{"formula": "K₅H₄F", "sg": "#166", "xc": "HSE", "strong-absorption onset (α = 10 μm⁻¹) [eV]": 4.759, "reflectance R at λ = 589 nm [%]": 5.050, "RI at 589 nm": 1.580, "extinction coefficient κ (λ = 589 nm)": 0.000, "RI at 193 nm": 1.565, "extinction coefficient κ (λ = 193 nm)": 0.956}
{"formula": "PbSnMgSe3", "sg": "Imm2", "xc": "r²SCAN", "ρ [g/cc]": 6.240, "mean distance to the closest neighbouring atom [Å]": 2.834, "lattice constant a [Å]": 4.120, "length of lattice vector b [Å]": 5.987, "c-axis length [Å]": 12.67, "avg. NN distance at the Mg site (6 neighbors) [Å]": 2.840}
{"formula": "TiSeS", "sg": "#115", "xc": "rev-vdW-DF2", "ρ [g/cc]": 3.424, "mean distance to the closest neighbouring atom [Å]": 2.343, "lattice constant a [Å]": 3.701, "c-axis length [Å]": 11.25, "avg. NN distance at the Ti site (4 neighbors) [Å]": 2.343}
{"formula": "NbV₅", "sg": "#164", "case": "[0001] axis strained uniaxially by -2%", "xc": "GGA-PBEsol", "density of electronic states g(E) within roughly 0.2 eV on either side of the Fermi level [states/eV per atom]": 1.567, "strain energy Es [meV/atom]": 1.233, "uniaxial stress (+ tensile, − compressive) [GPa]": -1.531}
{"formula": "Mg4AuCu2Al", "sg": "C2/m", "xc": "GGA-PBEsol", "remark": "without LO-TO splitting", "ω_max(Γ) [cm-1]": 312}
{"formula": "FeCo₂Ni₉", "sg": "#123", "case": "under 4 GPa", "xc": "optPBE-vdW", "atomic volume [Å^3/atom]": 10.8}
{"formula": "V₄Mo₃Rh", "sg": "#123", "xc": "r²SCAN", "ρ [g/cc]": 8.691, "mean distance to the closest neighbouring atom [Å]": 2.628, "lattice constant a [Å]": 3.052, "c-axis length [Å]": 12.19, "avg. NN distance at the Rh site (14 neighbors) [Å]": 2.824}
{"formula": "ordered In₀.₇₅Ga₀.₂₅Te₀.₇₅Se₀.₂₅", "sg": "#8", "case": "[010] axis strained uniaxially by -1.5%", "xc": "r²SCAN", "density of electronic states g(E) within roughly 0.2 eV on either side of the Fermi level [states/eV per atom]": 0.402, "strain energy Es [meV/atom]": 1.089, "uniaxial stress (+ tensile, − compressive) [GPa]": -0.763}
{"formula": "In₂ZrCl₆", "sg": "#148", "case": "with the lattice vectors of In₂ZrBr₆", "xc": "DFT-LDA", "harmonic mean of the directional hole effective masses [m_e]": 1.028}
{"formula": "C₅H₄N₂O₂", "sg": "#11", "xc": "HISS", "remark": "doubtful", "harmonic mean of the directional hole effective masses [m_e]": 7.333}
{"formula": "Zn₂La", "sg": "#227", "xc": "GGA-PBEsol", "remark": "doubtful: the average over energy may be far from the value at the Fermi level itself, and can even change the other way", "density of electronic states g(E) within roughly 0.2 eV on either side of the Fermi level [states/eV per atom]": 0.470}
{"formula": "NbMo2S4Se2", "sg": "P3m1", "xc": "vdW-DF2", "density of electronic states g(E) within roughly 0.2 eV on either side of the Fermi level [states/eV per atom]": 0.326}